Calculated properties

LuIn2Ga (P4/mmm) (+1.6% uniaxial strain along [100]) was studied in PBE+D3(BJ) (remark: doubtful), where its strain energy per atom equals 0.975 meV/atom.
A sheet of FeCoTe2 (+1.5% biaxial strain in its plane) was studied in MACE-MPA-0 (machine-learned potential), where its strain energy per atom equals 2.176 meV/atom and its mean normal membrane stress (tension positive) equals 0.655 N/m.
monoclinic indium selenide In6Se7 (P2_1/m) (uniaxial strain ε = +2% along [100]) was studied in r2SCAN meta-GGA, where its strain energy per atom equals 1.727 meV/atom and its σ (uniaxial, tension positive) equals 1.055 GPa.
R8 Si (R-3) (+2% biaxial strain in the (0001) plane) was studied in spline MEAM (force field) (remark: doubtful: this method may have relaxed the cell to another structure than the given one), where its strain energy per atom equals 12.36 meV/atom and its average in-plane normal stress (+ tensile, − compressive) equals 4.788 GPa.
Within MACE-MPA-0 (machine-learned potential), Ti3CuAl2 (P2/m) (+2% biaxial strain in the (001) plane, other dimensions held) is found to have a strain energy per atom of 10.92 meV/atom and an average in-plane normal stress (+ tensile, − compressive) of 5.339 GPa.
phenacite-type Ge3N4 (+1.5% isotropic strain within the (0001) plane) was studied in DFT (PBE) (remark: doubtful: it includes the strain energy of another functional's geometry), where its strain energy per atom equals -7.401 meV/atom.
A freestanding sheet of ordered W0.5Mo0.5S2 (ε_biax = +0.75% in plane) was studied in PET-MAD-S 1.6 (machine-learned potential), where its strain energy per atom equals 1.940 meV/atom and its mean normal membrane stress (tension positive) equals 1.390 N/m.
GaAlO3 (Cm) (+1.5% uniaxial strain along [100]) was studied in DFT (PBE), where its strain energy per atom equals 1.055 meV/atom and its σ (uniaxial, tension positive) equals 2.385 GPa.
Within PET-OMat-S (machine-learned potential), tetragonal ordered GaP0.2As0.8 (I-4) ((001)-plane biaxial strain: +1.5%, cell clamped out of plane) is found to have a strain energy per atom of 4.496 meV/atom and an average in-plane normal stress (+ tensile, − compressive) of 1.992 GPa.
Within MACE-MPA-0 (machine-learned potential), rhombohedral chromium molybdenum carbide CrMoC2 (R-3m) (+2% isotropic strain within the (0001) plane) is found to have a strain energy per atom of 10.41 meV/atom and an average in-plane normal stress (+ tensile, − compressive) of 8.591 GPa.
Within PET-MAD-S 1.6 (machine-learned potential), Na9Sn4 (Cmcm) (+3% biaxial strain in the (001) plane, other dimensions held) is found to have a strain energy per atom of 8.102 meV/atom and an average in-plane normal stress (+ tensile, − compressive) of 1.456 GPa.
Within r2SCAN meta-GGA, berthierite (FeSb2S4) (-2.4% uniaxial deformation along [100], cell otherwise fixed) (remark: doubtful) is found to have a strain energy per atom of 2.944 meV/atom and a σ (uniaxial, tension positive) of -1.949 GPa.